{"formula": "initially bare ZrN(100) after substitution of 1.2 N per nm², each by 3 F", "case": "reaction N(surface) + 3/2 F2(g) → 3 F(surface) + 1/2 N2(g), surface area of 0.84 nm² per cell", "xc": "rev-vdW-DF2//r²SCAN+rVV10", "remark": "not checked against measurements", "mean ΔE_rxn from zero up to this coverage [eV]": -11.30}
{"formula": "Ag(100) slab, initially bare, with O surface coverage of 9.0 atoms per square nanometre", "case": "reaction H2O(g) → O(surface) + H2(g), surface area of 1.33 nm² per cell", "xc": "rev-vdW-DF2//r²SCAN+rVV10", "remark": "r2SCAN+rVV10 missed its lab check; a rebuilt layer, which a real surface needn't reach", "mean ΔE_rxn from zero up to this coverage [eV]": 1.84}
{"formula": "C54-TiSi2(001), restructured from the clean surface, after adsorbing 3.8 F per nm²", "case": "reaction F(g) → F(surface), surface area of 1.57 nm² per cell", "xc": "r²SCAN+rVV10", "remark": "not checked against measurements; a rebuilt layer, which a real surface needn't reach", "mean ΔE_rxn from zero up to this coverage [eV]": -5.46}
{"formula": "initially bare GaN(10-10), after replacing 2 N by 3 O at 4.1 places per nm²", "case": "reaction 2 N(surface) + 3/2 O2(g) → 3 O(surface) + N2(g), 0.99 nm² cell", "xc": "RPBE//r²SCAN+rVV10", "remark": "not checked against measurements", "mean ΔE_rxn from zero up to this coverage [eV]": -8.04}
{"formula": "Au(111) slab, initially bare, with Cl surface coverage of 13.7 atoms per square nanometre", "case": "reaction HCl(g) → Cl(surface) + 1/2 H2(g), surface area of 0.87 nm² per cell", "xc": "RPBE//r²SCAN+rVV10", "remark": "r2SCAN+rVV10 missed its lab check; a rebuilt layer, which a real surface needn't reach", "mean ΔE_rxn from zero up to this coverage [eV]": 0.56}
{"formula": "low quartz SiO2(0001) with 9.7 F per square nanometre plus 5.6 adsorbed HF per square nanometre", "case": "reaction HF(g) → HF(surface, split or whole), surface area of 1.44 nm² per cell", "xc": "r²SCAN+rVV10", "remark": "not checked against measurements; a rebuilt layer, which a real surface needn't reach", "mean ΔE_rxn from zero up to this coverage [eV]": -0.61, "mean energy of reaction for raising the coverage from 4.2 per nm² to this value [eV]": -0.64}
{"formula": "clean p(2×2)-reconstructed Si(100) surface with asymmetric (buckled) dimers after uptake of 13.5 I atoms/nm²", "case": "reaction I(g) → I(surface), surface area of 1.18 nm² per cell", "xc": "rev-vdW-DF2//r²SCAN+rVV10", "remark": "r2SCAN+rVV10 missed its lab check on metals; a rebuilt layer, which a real surface needn't reach", "mean ΔE_rxn from zero up to this coverage [eV]": -2.08}
{"formula": "initially bare 4H-SiC(11-20), after adsorbing 11.2 Cl per nm²", "case": "reaction Cl(g) → Cl(surface), 1.07 nm² cell", "xc": "RPBE//r²SCAN+rVV10", "remark": "r2SCAN+rVV10 missed its lab check on metals; a rebuilt layer, which a real surface needn't reach", "mean ΔE_rxn from zero up to this coverage [eV]": -2.87}
{"formula": "Ir(100) slab, initially bare, with F surface coverage of 27.2 atoms per square nanometre", "case": "reaction 1/2 F2(g) → F(surface), surface area of 1.18 nm² per cell", "xc": "r²SCAN+rVV10", "remark": "this method missed its lab check; a rebuilt layer, which a real surface needn't reach", "mean ΔE_rxn from zero up to this coverage [eV]": -2.30, "mean energy of reaction for raising the coverage from 20.4 per nm² to this value [eV]": -1.90}
{"formula": "clean GaAs(110) surface after uptake of 8.9 H atoms/nm²", "case": "reaction H(g) → H(surface), surface area of 1.35 nm² per cell", "xc": "rev-vdW-DF2//r²SCAN+rVV10", "remark": "r2SCAN+rVV10 missed its lab check on metals", "mean ΔE_rxn from zero up to this coverage [eV]": -2.51}
{"formula": "H-terminated Ge(100)-(2×1) (one H on each dimer atom) after adsorption of 3.1 O per nm²", "case": "reaction H2O(g) → O(surface) + H2(g), surface area of 1.28 nm² per cell", "xc": "rev-vdW-DF2//r²SCAN+rVV10", "remark": "r2SCAN+rVV10 missed its lab check on metals; a rebuilt layer, which a real surface needn't reach", "mean ΔE_rxn from zero up to this coverage [eV]": -0.18}
{"formula": "initially bare amorphous HfO2, after adsorbing 15.1 HCl per nm²", "case": "reaction HCl(g) → HCl(surface, split or whole), 1.20 nm² cell", "xc": "HSE06//r²SCAN+rVV10", "remark": "not checked against measurements; a rebuilt layer, which a real surface needn't reach; one patch of a glass that a learned potential made", "mean energy of reaction for raising the coverage from 10.0 per nm² to this value [eV]": -0.45}
{"formula": "C(100)-(2×1):H diamond, one H per dimer atom, loaded with 1.0 adsorbed HCl per nm²", "case": "reaction HCl(g) → HCl(surface, split or whole), surface area of 1.01 nm² per cell", "xc": "r²SCAN+rVV10", "remark": "this method missed its lab check on metals; a rebuilt layer, which a real surface needn't reach", "mean ΔE_rxn from zero up to this coverage [eV]": 0.91}
{"formula": "Nb(110) slab, initially bare, with Br surface coverage of 9.8 atoms per square nanometre", "case": "reaction 1/2 Br2(g) → Br(surface), surface area of 0.92 nm² per cell", "xc": "RPBE//r²SCAN+rVV10", "remark": "r2SCAN+rVV10 missed its lab check", "mean ΔE_rxn from zero up to this coverage [eV]": -1.95, "mean energy of reaction for raising the coverage from 6.5 per nm² to this value [eV]": -0.73}
{"formula": "fluorinated bixbyite Y2O3(111), with 3.1 bridging F per nm², after adsorbing 2.1 HF per nm²", "case": "reaction HF(g) → HF(surface, split or whole), 1.94 nm² cell", "xc": "rev-vdW-DF2//r²SCAN+rVV10", "remark": "not checked against measurements", "mean ΔE_rxn from zero up to this coverage [eV]": -2.18, "mean energy of reaction for raising the coverage from 1.0 per nm² to this value [eV]": -2.15}
{"formula": "initially bare tetragonal SrTiO3(001), TiO2-ended, after replacing 7.4 O per nm² by 2 F each", "case": "reaction O(surface) + 2 HF(g) → 2 F(surface) + H2O(g), 1.21 nm² cell", "xc": "r²SCAN+rVV10", "remark": "not checked against measurements; a rebuilt layer, which a real surface needn't reach; the slab may be too thin", "mean ΔE_rxn from zero up to this coverage [eV]": -2.21, "mean energy of reaction for raising the coverage from 5.0 per nm² to this value [eV]": -1.74}
{"formula": "rearranged form of amorphous Ta2O5 with OH, after adsorbing 4.7 HCl per nm²", "case": "reaction HCl(g) → HCl(surface, split or whole), 1.27 nm² cell", "xc": "RPBE//r²SCAN+rVV10", "remark": "not checked against measurements; a rebuilt layer, which a real surface needn't reach; one patch of a glass that a learned potential made; the starting surface has a lower form", "mean ΔE_rxn from zero up to this coverage [eV]": -0.47, "mean energy of reaction for raising the coverage from 3.1 per nm² to this value [eV]": 0.02}
{"formula": "partially Br-exchanged AlN(10-10) (4.3 OH per nm² replaced by Br), originally with one OH on each top Al and one H on each top N", "case": "reaction OH(surface) + 1/2 Br2(g) → Br(surface) + 1/2 O2(g) + 1/2 H2(g), surface area of 0.93 nm² per cell", "xc": "rev-vdW-DF2//r²SCAN+rVV10", "remark": "not checked against measurements; the starting surface has a lower form", "mean ΔE_rxn from zero up to this coverage [eV]": 2.00}
{"formula": "F-substituted rutile SnO2(110) (initially bare, 2.3 O/nm² replaced, 2 F per O)", "case": "reaction O(surface) + 2 HF(g) → 2 F(surface) + H2O(g), surface area of 1.29 nm² per cell", "xc": "HSE06//r²SCAN+rVV10", "remark": "not checked against measurements; sensitive to the slab's thickness", "mean ΔE_rxn from zero up to this coverage [eV]": -1.87, "mean energy of reaction for raising the coverage from 1.6 per nm² to this value [eV]": -1.68}
{"formula": "initially adsorbate-free β-Si3N4(0001) surface in a rearranged configuration, with N atoms replaced at an areal density of 2.7 nm⁻², each by 3 Br", "case": "reaction N(surface) + 3 HBr(g) → 3 Br(surface) + NH3(g), surface area of 1.50 nm² per cell", "xc": "r²SCAN+rVV10", "remark": "not checked against measurements; a rebuilt layer, which a real surface needn't reach; its edge-sharing tetrahedra may be unusually reactive", "mean ΔE_rxn from zero up to this coverage [eV]": -5.04, "mean energy of reaction for raising the coverage from 2.0 per nm² to this value [eV]": 2.10}
{"formula": "initially bare Ru(10-10), after adsorbing 13.1 H per nm²", "case": "reaction H(g) → H(surface), 0.92 nm² cell", "xc": "RPBE//r²SCAN+rVV10", "remark": "r2SCAN+rVV10 missed its lab check; r2SCAN+rVV10's magnetism here may be an artefact", "mean ΔE_rxn from zero up to this coverage [eV]": -2.68}